First-principles data

formula	symmetry	observed	theory	remark	formation enthalpy [eV/atom]
Al2MgO6Zr	P-3m1	-	hybrid DFT (HSE06)	doubtful: it includes the strain energy of another functional's geometry	-3.05
As2SiV3Zr3	P-62m	-	DFT (r2SCAN)	-	-0.92
LaMg3	Fm-3m	formation enthalpy = -53.6 kJ/mol, or -0.139 eV/atom	MACE-MPA-0 (machine-learned potential)	-	-0.13
Ga3In2P4Sb	Cm	-	DFT (PBEsol)	-	-0.25
FePtCoNi5	P4/mmm	-	DFT (r2SCAN)	-	-0.09
GeHf2SiZr2	C2	-	PET-MAD-S 1.6 (machine-learned potential)	-	-0.78
AlBGa3P5	Imm2	-	DFT (r2SCAN)	-	-0.41
La6N2O2S3Se	Cm	-	SevenNet-0 (machine-learned potential)	-	-2.38
Ba2CaS3	Immm	-	DFT (r2SCAN)	-	-2.38
Ge5C3	P-4m2	-	DFT (r2SCAN)	-	1.10
SrCdO2	R-3m	-	DFT (LDA)	-	-2.16
GaLiNiSr	R3m	-	rSCAN	doubtful: it includes the strain energy of another functional's geometry	-0.26